We ran r²SCAN+rVV10 on the etch step (*O)SiF3 + NH3(g) → *OH + SiF3(NH2)(g) (NH3 breaking the last Si-O back bond; once the site has reacted with 2 HF) on α-cristobalite SiO2 cut along the (101) plane and hydroxylated to 4.9 Q³ Si–OH groups per nm² (1.63 nm² surface cell) and found that its Si-N distance at the transition state (a bond that the reaction forms) is 1.77 Å, its O-H distance at the transition state (a bond that the reaction forms) is 1.66 Å, its N-H distance at the transition state (a bond that the reaction breaks) is 1.07 Å and its Si-O distance at the transition state (a bond that the reaction breaks) is 2.77 Å.